First-principles data

Formula, Symmetry, System, Theory, Remark, Substitution energy E_sub [eV]
HfWSi, Pnma, "Co substituting for Si, 1 in 8", HSE, -, 2.71
tetragonal Zn3CdS2Te2, P-4m2, "substitutional chlorine impurity at the sulfur site, 1 in 8", mBEEF, doubtful: it includes the strain energy of another functional's geometry, 1.27
orthorhombic CdP2, Pna21, "substitutional cobalt impurity at the phosphorus site (site 2 of 2), 1 in 16", r2SCAN+rVV10, -, 2.80
monoclinic SiS2, P21/c, "substitutional bismuth impurity at the silicon site, 1 in 12", LDA, doubtful: it includes the strain energy of another functional's geometry, 3.09
tetragonal ZrCo2Si2, I4/mmm, "substitutional gold impurity at the cobalt site, 1 in 10", MACE-MPA-0 (machine-learned potential), -, 1.61
cubic Mg3N2, -, "substitutional selenium impurity at the magnesium site, 1 in 24", GGA-PBEsol, -, 4.04
V11Ru, C2/m, "Ta substituting for V (site 3 of 5), 1 in 22", BEEF-vdW, doubtful: it includes the strain energy of another functional's geometry, 0.33
tetragonal V2SiO5, I41/amd, "substitutional zirconium impurity at the vanadium site, 1 in 8", HSE, doubtful: it includes the strain energy of another functional's geometry, -1.14
CuAu-ordered InCuS2, -, "substitutional gold impurity at the indium site, 1 in 8", GGA-PBEsol, doubtful, 1.93
LaHfNO2, I212121, "S substituting for N, 1 in 6", HSE, -, 1.82
stannite-type SnZnCu2S4, -, "substitutional chromium impurity at the zinc site, 1 in 5", MACE-MPA-0 (machine-learned potential), -, 0.95
orthorhombic InBi3Se6, Cmc21, "substitutional cadmium impurity at the indium site, 1 in 4", MACE-MPA-0+D3(BJ) (machine-learned potential), -, 0.41
β′-MoO3, P21/c, "substitutional magnesium impurity at the molybdenum site (site 1 of 2), 1 in 8", GGA-PBEsol, doubtful: the cell isn't fully relaxed, 7.31
orthorhombic InCuSiO4, Imma, "substitutional gallium impurity at the silicon site, 1 in 6", GGA-PBEsol, -, 2.55
Ru2GeSi, Fm-3m, "Co substituting for Ru, 1 in 16", GGA-PBEsol, -, 0.82
orthorhombic NiW2B2, Immm, "substitutional aluminum impurity at the boron site, 1 in 14", SOGGA11, doubtful: it includes the strain energy of another functional's geometry, 2.04
hexagonal Ca3AsP2, P-62m, "substitutional gallium impurity at the arsenic site, 1 in 6", GGA-PBEsol, -, 1.92
trigonal Zn2HgBe3Te6, P3m1, "substitutional phosphorus impurity at the tellurium site (next to 3 Be and 1 Zn), 1 in 18", r²SCAN, -, 1.17
tetragonal Zn3Cu2Nb, P4/mmm, "substitutional lithium impurity at the zinc site (14-fold site), 1 in 12", HSE, doubtful, 0.04
B2 RuTi, -, "substitutional nickel impurity at the ruthenium site, 1 in 16", GGA-PBEsol, -, 1.01
rhombohedral Ga3InN2As2, R3m, "substitutional silicon impurity at the nitrogen site (next to 3 Ga and 1 In), 1 in 8", GGA-PBEsol, doubtful, -0.06
monoclinic ScNa2SbTe4, P2/m, "substitutional titanium impurity at the antimony site, 1 in 4", r2SCAN+rVV10, -, -1.70
cubic Co7Hf4Ge6, Im-3m, "substitutional iridium impurity at the cobalt site (6-fold site), 1 in 14", r²SCAN, -, -1.11
monoclinic Sn2Ge3Si7, Pm, "substitutional carbon impurity at the germanium site (site 2 of 3), 1 in 6", GGA-PBEsol, -, 1.79